Calculated properties

[DFT-r2SCAN] TiTa2V2B6 (Cmmm) (remark: metallic, and in good metals electrons carry most of the heat): bulk modulus divided by modulus of rigidity = 1.19, speed of longitudinal sound waves = 8.20 km s⁻¹, shear wave velocity = 5.16 km s⁻¹, vm = 5.68 km s⁻¹, ΘD = 793 K, minimum phonon thermal conductivity = 2.3 W/m-K
[DFT-r2SCAN] Mg3In2 (R-3m): plasma frequency = 7.77 eV, Fermi-surface rms average of vF = 12.0 ×10⁵ m/s, ρλ = 10.4 ×10⁻¹⁶ Ω m², minimum plasma frequency = 6.94 eV, maximum Drude plasma frequency = 8.15 eV, resistivity–mean free path product along the best axis = 9.67 ×10⁻¹⁶ Ω m²